Calculated properties

wurtzite GaN [P63mc], vacancy of Ga, charge -1, spin 1, about Cs symmetry, nucleus: Ga with 4 N at 1.86 to 1.98 Å, 3.85 Å from the atom with the most spin, mean of 2 alike / HSE06 (remark: the isotropic part lacks core polarization) / Fermi contact term for ⁶⁹Ga -4.75 MHz / dipolar hyperfine coupling T(⁶⁹Ga) (A∥ = A_iso + 2T) 0.32 MHz
beta-gallium(III) oxide [C2/m, monoclinic], vacancy–carbon complex (Va_O–C_O), charge +1, spin 1/2, on the O site with 3 Ga at a mean 1.91 Å and the O site with 4 Ga at a mean 2.01 Å, about Cs symmetry, nucleus: Ga with 4 O at 1.84 to 1.88 Å, 3.17 Å from the atom with the most spin / PBEsol on HSE06 geometries (remark: this charge is never the stable one; the isotropic part lacks core polarization) / Fermi contact term for ⁶⁹Ga -8.86 MHz / dipolar hyperfine coupling T(⁶⁹Ga) (A∥ = A_iso + 2T) 0.59 MHz